| Crystal | Symmetry | Case | Functional | Remark | Antisite pair formation energy (nearby sites) [eV] |
|---|---|---|---|---|---|
| BaSb2F12 | P-1 | Ba and Sb on each other's sites, charge: 0 | r²SCAN+rVV10 | ends as another defect, in which an exchanged atom lies far from the site that it was given | 8.64 |
| Ru2Si | Pnma | Ru and Si on each other's sites, charge: 0 | r2SCAN | - | 1.59 |
| ordered TiGe0.5Si1.5 | C2221, orthorhombic | Ge_Si–Si_Ge double antisite, charge: 0 | r2SCAN | - | -0.03 |
| La3Cu3Bi4 | I-43d, cubic | Bi_Cu–Cu_Bi double antisite, charge: 0 | r²SCAN+rVV10 | - | 4.62 |
| skutterudite IrP3 | Im-3 | Ir and P on each other's sites, charge: 0 | r2SCAN | - | 5.45 |
| ordered CoGa0.75Al0.25 | P4/mmm, tetragonal | Al_Ga–Ga_Al double antisite, charge: 0 | r2SCAN | - | -0.01 |
| SrPdIn | Pnma, orthorhombic | In_Pd–Pd_In double antisite, charge: 0 | r2SCAN | - | 1.12 |
| 8H-SiC | P63mc | C and Si on each other's sites, charge: 0 | r2SCAN | - | 6.01 |
| Li4La3Ge4 | Immm, orthorhombic | Ge_Li–Li_Ge double antisite, charge: 0 | r2SCAN | - | 1.38 |
| YbIn3 | Pm-3m | In and Yb on each other's sites, charge: 0 | r2SCAN | - | 2.22 |
| TaW3 | Immm, orthorhombic | Ta_W–W_Ta double antisite, charge: 0 | r2SCAN | - | 0.06 |
| ordered GaSb0.25As0.75 | P-43m, cubic | As_Sb–Sb_As double antisite, charge: 0 | r²SCAN+rVV10 | - | -0.17 |